Simulation summary

When a ferroelectric o-phase (Pca21) Hf0.5Zr0.5O2 (111) layer between two grounded Ru (0001) contacts (6 cation planes thick, ordered alloy, hcp Ru strained to fit the film, abrupt single-domain model, polarization counted from cubic fluorite, with 1 O added for each outermost cation at its top interface, polarized away from the top interface) is calculated with PBEsol on r²SCAN+rVV10 geometries (remark: not checked against measurements), the electron barrier shift ΔΦ_e at the upper interface (nonstoichiometric minus stoichiometric) is 0.69 eV. When a ferroelectric o-phase (Pca21) Hf0.5Zr0.5O2 (001) layer between two grounded Mo (110) contacts (8 cation planes thick, ordered alloy, bcc Mo strained to fit the film, abrupt single-domain model, polarization counted from cubic fluorite, with Y in place of all the outermost cations and 1/2 O removed for each outermost cation at its top interface, polarized toward the top interface) is calculated with r²SCAN+rVV10 (remark: not checked against measurements), the electron barrier shift ΔΦ_e at the upper interface (nonstoichiometric minus stoichiometric) is -0.55 eV. We ran LDA on r²SCAN+rVV10 geometries on a shorted capacitor of polar (Pca21) Hf0.5Zr0.5O2 (001) between W(110) electrodes (8 cation planes thick, ordered alloy, bcc W strained to fit the film, abrupt single-domain model, polarization counted from cubic fluorite, with 1/2 O removed and 1/2 F added for each outermost cation at its top interface, polarized toward the top interface) (remark: not checked against measurements) and found that its electron barrier shift ΔΦ_e at the upper interface (nonstoichiometric minus stoichiometric) is -0.15 eV. We ran r²SCAN+rVV10 on a wurtzite Al0.67Sc0.33N(0001) film sandwiched between two Pt(111) electrodes under short-circuit boundary conditions (8 cation planes thick, ordered alloy with zigzag chains of the rarer cation, fcc Pt strained to fit the film, abrupt single-domain model, with 1/3 N removed for each outermost cation at its top interface, polarized toward the top interface) (remark: not checked against measurements) and found that its electron barrier shift ΔΦ_e at the upper interface (nonstoichiometric minus stoichiometric) is -1.90 eV.